## exit-channel complex of the gas-phase In(CH3)F2 + Al(CH3)3 → In(CH3)2F + Al(CH3)2F ligand exchange, singlet state
ωB97X-D3(BJ) results
interatomic distance R(In-F) for the bond cleaved during the reaction: 2.20 Å
indium-fluorine bond order from Mayer analysis for the bond that the reaction breaks: 0.27
interatomic distance R(Al-C) for the bond cleaved during the reaction: 4.07 Å
aluminum-carbon bond order from Mayer analysis for the bond that the reaction breaks: 0.00
In–C distance (bond formed in the reaction): 2.11 Å
Mayer bond order of the In–C bond formed in the reaction: 1.10